- BeB12C2 (space group No. 166): r2SCAN meta-GGA avg. Bader charge (Be) 1.71 e, avg. Bader charge (B) 0.27 e, avg. Bader charge (C) -2.47 e
- PdTe (space group No. 225): r2SCAN meta-GGA avg. Bader charge (Pd) -0.10 e, avg. Bader charge (Te) 0.10 e
- SrSc4Zn5 (space group No. 123): r2SCAN meta-GGA avg. Bader charge (Sr) 1.19 e, avg. Bader charge (Sc) 1.44 e, avg. Bader charge (Zn) -1.39 e
- LaAg10Al2 (space group No. 69): r2SCAN meta-GGA avg. Bader charge (La) 1.60 e, avg. Bader charge (Ag) -0.34 e, avg. Bader charge (Al) 0.90 e
- Ba2Sr2Zn3 (space group No. 166): r2SCAN meta-GGA avg. Bader charge (Ba) 0.93 e, avg. Bader charge (Sr) 1.19 e, avg. Bader charge (Zn) -1.42 e
- Al3Ge (space group No. 221): r2SCAN meta-GGA avg. Bader charge (Al) 0.40 e, avg. Bader charge (Ge) -1.19 e
- Pt3Zn (space group Cmmm): r2SCAN meta-GGA avg. Bader charge (Pt) -0.24 e, avg. Bader charge (Zn) 0.73 e
- SrYGa3O7 (space group No. 35): r2SCAN meta-GGA avg. Bader charge (Sr) 1.66 e, avg. Bader charge (Y) 2.31 e, avg. Bader charge (Ga) 1.89 e, avg. Bader charge (O) -1.38 e